formula & symmetry & case & theory & result \\
\hline
orthorhombic Ba$_2$CdSe$_3$ & Pnma & - & r2SCAN+rVV10 & largest eigenvalue of κ$_{lat}$ (r2SCAN, phonon BTE, T = 300 K) 1.94 W/m-K \\
Zn2AsN3 & Cmc21 & - & r²SCAN & largest eigenvalue of κ$_{lat}$ (r2SCAN, phonon BTE, T = 300 K) 41.11 W/m-K \\
monoclinic ordered CuAlSe$_{0.5}$S$_{1.5}$ & C2 & - & r²SCAN & largest eigenvalue of κ$_{lat}$ (r2SCAN, phonon BTE, T = 300 K) 6.74 W/m-K \\
stannite CuZn$_2$GaS$_4$ & - & - & r²SCAN & largest eigenvalue of κ$_{lat}$ (r2SCAN, phonon BTE, T = 300 K) 16.61 W/m-K \\
tetragonal BeGeAs$_2$ & I$\bar{4}$2d & - & r²SCAN & largest eigenvalue of κ$_{lat}$ (r2SCAN, phonon BTE, T = 300 K) 46.46 W/m-K \\
monoclinic ordered ZnSn$_{0.5}$Si$_{0.5}$N$_2$ & Pc & temperature: 300 & r²SCAN & largest eigenvalue of κ$_{lat}$ (r2SCAN, phonon BTE, T = 300 K) 38.83 W/m-K; isotropic average of the lattice thermal conductivity tensor at room temperature without isotopic disorder (phonon Boltzmann equation, r2SCAN meta-GGA) 38.42 W/m-K; four-phonon scattering rate of heat-carrying phonons normalized to their total rate at room temperature (Boltzmann equation, r2SCAN functional) 3.8 %; phonon mean free path at which the normalized cumulative κ$_L$ reaches 0.5 (BTE with r2SCAN, T = 300 K) 444.1 nm; κ$_{ph}$,a (300 K, r2SCAN BTE) 34.31 W/m-K; b-axis lattice thermal conductivity at room temperature from the Boltzmann transport equation with r2SCAN 35.75 W/m-K \\
Ca6N3I2Br & P-3m1 & - & r²SCAN & largest eigenvalue of κ$_{lat}$ (r2SCAN, phonon BTE, T = 300 K) 4.83 W/m-K \\
BeSiAsP & Cc & - & r²SCAN & largest eigenvalue of κ$_{lat}$ (r2SCAN, phonon BTE, T = 300 K) 80.23 W/m-K \\